Q: What does r2SCAN give for Ge₃Sb₄O₁₂ in I-43d, #220?
A: The mean Bader charge (Ge) is 2.51 e, the mean Bader charge (Sb) is 2.06 e and the mean Bader charge (O) is -1.31 e.

Task: estimate the r2SCAN+rVV10 result for CaIn₂Bi in I-4m2, #119.
Answer: mean Bader charge (Ca) 1.33 e, mean Bader charge (In) -0.26 e and mean Bader charge (Bi) -0.80 e

Q: What does r2SCAN give for Y₄CuZn₂Al in R-3m, #166?
A: The mean Bader charge (Y) is 1.47 e, the mean Bader charge (Cu) is -1.70 e, the mean Bader charge (Zn) is -1.36 e and the mean Bader charge (Al) is -1.45 e.

Task: estimate the r2SCAN+rVV10 result for Cs3Pm3PaS8 in R-3m.
Answer: mean Bader charge (Cs) 0.81 e, mean Bader charge (Pm) 1.96 e, mean Bader charge (Pa) 2.24 e and mean Bader charge (S) -1.32 e

Q: What does r2SCAN give for Na₂BeGeO₄ in P2₁/c, #14?
A: The mean Bader charge (Na) is 0.87 e, the mean Bader charge (Be) is 1.76 e, the mean Bader charge (Ge) is 2.43 e and the mean Bader charge (O) is -1.48 e.

Q: What does r2SCAN+rVV10 give for Ni2PtSe6 in C2/m?
A: The mean Bader charge (Ni) is 0.49 e, the mean Bader charge (Pt) is 0.15 e and the mean Bader charge (Se) is -0.19 e.

Q: What does r2SCAN+rVV10 give for NaGaTe2 in I4/mcm?
A: The mean Bader charge (Na) is 0.86 e, the mean Bader charge (Ga) is 0.70 e and the mean Bader charge (Te) is -0.78 e.

Q: What does r2SCAN give for Hf₄CoSi in I422, #97?
A: The mean Bader charge (Hf) is 0.84 e, the mean Bader charge (Co) is -1.48 e and the mean Bader charge (Si) is -1.89 e.

Q: What does r2SCAN+rVV10 give for Li₃LaI₆ in C2, #5?
A: The mean Bader charge (Li) is 0.91 e, the mean Bader charge (La) is 1.88 e and the mean Bader charge (I) is -0.77 e.

Q: What does r2SCAN+rVV10 give for Ba₂SrSbN in P4/mmm, #123?
A: The mean Bader charge (Ba) is 1.25 e, the mean Bader charge (Sr) is 1.39 e, the mean Bader charge (Sb) is -1.95 e and the mean Bader charge (N) is -1.93 e.

Q: What does r2SCAN+rVV10 give for Tl₃OsCl₇ in Cm, #8?
A: The mean Bader charge (Tl) is 0.76 e, the mean Bader charge (Os) is 1.52 e and the mean Bader charge (Cl) is -0.54 e.

Q: What does r2SCAN give for Ta₄SiP in P4/mcc, #124?
A: The mean Bader charge (Ta) is 0.73 e, the mean Bader charge (Si) is -1.33 e and the mean Bader charge (P) is -1.59 e.